Q: What does HSE06 on r2SCAN geometries give for an In atom (neighbours O at 2.12, 2.13, 2.27 and 2.28 Å; nearest metal Ga at 3.02 Å; 3.41 Å from the defect) with the most spin in its sphere at an O vacancy holding one H (charge 0; as H on metal; the missing O was bonded to 2 In and 1 Ga; nearest metals Ga at 1.7 Å, In at 2.7 Å, Zn at 3.3 Å, Ga at 3.3 Å and In at 3.4 Å) in low-density non-crystalline InGaZnO₄ (mass density 4.75 g/cm³) (remark: not checked against measurements; a learned potential made the glass; this method's Ga and In couplings were 30 to 70% too small in two measured radicals; the isotropic part lacks core polarization)?
A: The A_iso(¹¹⁵In) is 7245 MHz, the ¹¹⁵In A-tensor principal value (smallest by absolute value) is 7139 MHz, the ¹¹⁵In A-tensor principal value (middle by absolute value) is 7142 MHz and the ¹¹⁵In hyperfine interaction along the principal axis of strongest coupling is 7453 MHz.